Computed values

## CsRb3Cu2As2 [Pm, monoclinic]
DFT (PBEsol) results
calculated widest gap near the Fermi level: 0.894 eV
calculated gap between filled and empty levels: 0.894 eV

## Zr3SnN [Cmcm, orthorhombic]
DFT (PBEsol) results
density of states within about 0.4 eV of the Fermi level: 0.506 states/eV per atom

## Ca2NbN3 [Cmc21], C substituting for N (5-fold site), 16.7% C
hybrid DFT (HSE06) results
lattice constant a: 11.40 Å
lattice constant b: 6.707 Å
lattice constant c: 5.253 Å
mean distance from the doped site to its nearest neighbour: 2.030 Å
change in volume per atom: 3.657 %

## TiSi(100) [Cmmm, orthorhombic], slab thickness = 9.0 Å
DFT (r2SCAN) results
work function: 3.91 eV

## tetragonal AgInSe2, Ti incorporated on the In sublattice (Ti(In)), 1-in-8 replacement
DFT (r2SCAN) results
net spin moment of the cell: 0.922 μB
largest spin moment on one atom: 0.795 μB

## MnFe2Pt [I4/mmm], (100) surface, 3.6 Å film
hybrid DFT (HSE06) results
remark: not the ground state
work function: 4.05 eV

## Mg2YPd3 [P4/mmm], La substituting for Y, 1 in 4
hybrid DFT (HSE06) results
density of states within about 0.4 eV of the Fermi level: 0.373 states/eV per atom

## Sb3AsSe6 [P21/m, monoclinic], Bi incorporated on the As sublattice (Bi(As)), 1-in-4 replacement
HSE06+D3(BJ) results
calculated widest gap near the Fermi level: 0.550 eV
calculated gap between filled and empty levels: 0.550 eV

## Ba2HfFeO6 [Fm-3m, cubic], N incorporated on the O sublattice (N(O)), 1-in-18 replacement
DFT (PBEsol) results
lattice constant a: 7.977 Å
mean distance from the doped site to its 2 nearest neighbours: 1.964 Å
change in volume per atom: 0.544 %

## Sr2CuO2Cl2 [I4/mmm, tetragonal], neutral Sr vacancy (V(Sr)), 35-atom supercell
AM05 results
density of states within about 0.4 eV of the Fermi level: 0.331 states/eV per atom

## Hf2N(001) [Pnnm, orthorhombic], slab thickness = 8.0 Å
HISS+SOC results
remark: doubtful: it includes the strain energy of another functional's geometry
surface energy: 2.62 J/m²

## Cu7GaSi2 [I4/mmm, tetragonal]
DFT (r2SCAN) results
energy of formation: -0.01 eV per atom

## MgSn2 [R32, rhombohedral], Zn incorporated on the Mg sublattice (Zn(Mg)), 1-in-8 replacement
DFT (r2SCAN) results
remark: doubtful
density of states within about 0.4 eV of the Fermi level: 0.407 states/eV per atom

## Ni5Cu3In4 [P2/m, monoclinic], neutral Cu vacancy (V(Cu)) (next to 4 In and 8 Ni), 24-atom supercell
DFT (LDA) results
density of states within about 0.4 eV of the Fermi level: 0.541 states/eV per atom

## BSe [Fmm2, orthorhombic], free-standing 2D crystal, 4-layer slab
GW (G0W0 from r²SCAN) results
calculated band gap: 3.38 eV

## Ir2Cu3Al3 [P3m1, trigonal]
DFT (PBEsol) results
lowest optical phonon at the zone centre (negative if imaginary): 47.16 cm⁻¹

## Ti2Ir3Rh3 [P-6m2, hexagonal], Ta incorporated on the Ti sublattice (Ta(Ti)) (site 2 of 2), 1-in-6 replacement
r²SCAN+rVV10 results
substitution energy: 0.10 eV

## Y3Pt8Cu [P1, triclinic], neutral Pt vacancy (V(Pt)) (site 4 of 4), 36-site supercell, all Δμ = 0 relative to the elemental phases
DFT (PBEsol) results
defect formation energy: 2.10 eV

## YIr2P2 [P4/nmm, tetragonal]
PET-MAD-S 1.6 (machine-learned potential) results
bulk modulus: 176 GPa

## EuFCl(100) [P4/nmm, tetragonal], slab thickness = 10.1 Å
hybrid DFT (HSE06) results
electron affinity: 1.21 eV

## Sc4SnSbTe2 [P2/m]
PET-OMAD-S (machine-learned potential) results
energy of formation: -1.05 eV per atom

## CaPd4In2Sn [R-3m, rhombohedral], neutral Ca on the In site (Ca(In)), 32-atom supercell
DFT (r2SCAN) results
density of states within about 0.4 eV of the Fermi level: 0.323 states/eV per atom

## VNiGe(001) [P21/m, monoclinic], slab thickness = 13.4 Å
N12 results
density of states within about 0.2 eV of the Fermi level: 0.840 states/eV per atom

## PbBi3Fe3TiO12 [P1, triclinic], neutral Bi vacancy (V(Bi)) (site 2 of 3), 40-atom supercell
PBEsol+DMFT results
remark: not the ground state
largest lasting moment of a d shell in the paramagnet: 4.673 μB
largest instantaneous moment of a d shell: 4.703 μB

## Mg8Bi(110) [I4/mmm, tetragonal], slab thickness = 13.7 Å
MS-PBEl results
density of states within about 0.2 eV of the Fermi level: 0.491 states/eV per atom

## MgCd5Te6 [P-4m2, tetragonal]
hybrid DFT (HSE06) results
calculated widest gap near the Fermi level: 1.745 eV
calculated gap between filled and empty levels: 1.745 eV

## YMoN3 [P21/m], (110) surface, 11.9 Å film
HISS+SOC results
calculated smallest direct gap: 2.948 eV

## Cu7Al [Fm-3m, cubic], neutral Cu vacancy (V(Cu)) (next to 12 Cu), 32-atom host supercell, Al-rich regime
DFT (PBEsol) results
defect formation energy: 1.04 eV

## Ba4GeBr4 [C2/m, monoclinic]
hybrid DFT (HSE06) results
shortest distance between two atoms: 3.202 Å

## MgCuP [P4/nmm], (001) surface, 18.3 Å film
sX-LDA results
calculated smallest direct gap: 0.671 eV

## KNa2Ag3P2 [R-3m, rhombohedral], neutral native Na interstitial (Na(i)), 32-site supercell, all Δμ = 0 relative to the elemental phases
r²SCAN+D3(BJ)+SOC results
defect formation energy: 1.08 eV

## Ca6SeTe2S3 [C2, monoclinic]
SOGGA11 results
hole mass (harmonic mean over directions): 0.405 m_e
shear modulus (Hill average): 28.19 GPa
Young's modulus (Hill average): 69.50 GPa
highest zone-centre vibration of the computed cell: 254.1 cm⁻¹
Poisson's ratio (Hill average): 0.233
longitudinal speed of sound in a polycrystal: 4.875 km/s